formula; space group; system; method; remark; result
4H-silicon carbide; -; pair made of C-site O and Si-site B (O_C–B_Si), 4H polytype, charge 0, spin 1/2, on the hexagonal site of C and the quasi-cubic site of Si, about Cs symmetry, nucleus: C with 4 Si at 1.88 to 1.90 Å, 4.4 Å from the atom with the most spin, mean of 2 alike; HSE06; -; "carbon-13 contact hyperfine coupling 24.9 MHz; b(¹³C) (where A∥ = a + 2b) 0.86 MHz; site spin magnetisation (Voronoi-cell integration) 0.012 electrons; s-projected spin magnetization within the atom's PAW sphere 0.004 electrons; site-projected net spin of p character (PAW sphere) 0.004 electrons"
cubic carbon (C); Fd-3m; As on a lattice site (As_C), charge 0, spin 1/2, about C3v symmetry, nucleus: C with 4 C at 1.54 to 1.56 Å, 2.96 Å from the atom with the most spin, mean of 3 alike; r²SCAN on HSE06 geometries; "the cell is far too small for this state; in a test radical the isotropic part was over 25% off the all-electron value"; "carbon-13 contact hyperfine coupling 38.5 MHz; b(¹³C) (where A∥ = a + 2b) 0.89 MHz"